First-principles data

1. Ti2SiN (P63/mmc), (10-12) surface: DFT-r2SCAN surface energy 2.14 J/m2
2. Zn16Ti7SiO32 (C2/m), (021) facet: DFT-r2SCAN surface energy 1.12 J/m2
3. Cu7Ge3 (C2/m), (001) facet: DFT-r2SCAN surface energy 0.91 J/m2
4. YMnB (P4/nmm), (001) facet: DFT-r2SCAN surface energy 0.86 J/m2
5. PmBi2 (Pnma), (102) facet: DFT-r2SCAN surface energy 0.55 J/m2
6. Ac4Pt3Te (P63/mmc), (0001) facet: DFT-r2SCAN surface energy 0.79 J/m2
7. Cs2RbYF6 (Fm-3m), (111) facet: DFT-r2SCAN (remark: perhaps lowered by a distortion) surface energy 0.27 J/m2
8. As3Se4 (R-3m), (11-26) facet: r2SCAN+D4 surface energy 0.09 J/m2
9. NaAg7Ta4Nb4O24 (I4mm), (114) facet: DFT-r2SCAN (remark: perhaps lowered by a distortion) surface energy 1.01 J/m2
10. Mo5Ge3 (I4/mcm), (112) facet: DFT-r2SCAN surface energy 1.81 J/m2
11. Au3(BN4O12)(NO2)4(NO3)12 (P-1), (110) facet: r2SCAN+rVV10 surface energy 0.11 J/m2
12. La2SbH3 (C2/m), (111) surface: DFT-r2SCAN surface energy 0.65 J/m2